r2SCAN meta-GGA predicts that Ni on the Hf site in hafnia (HfO2) (space group P42/nmc, #137) has a shortest Ni–O separation, defect charge +6 of 1.82 angstrom, an off-center distance of the Ni dopant, charge state +6 of 0.53 angstrom, a shortest Ni–O separation, defect charge +5 of 1.82 angstrom, an off-center distance of the Ni dopant, charge state +5 of 0.51 angstrom, a shortest Ni–O separation, defect charge +4 of 1.80 angstrom and an off-center distance of the Ni dopant, charge state +4 of 0.43 angstrom.

HSE06 hybrid DFT predicts that Ni on the Ti site in cubic perovskite STO (remark: this charge state isn't settled) has a shortest Ni–O separation, defect charge +2 of 1.82 angstrom and an off-center distance of the Ni dopant, charge state +2 of 0.20 angstrom.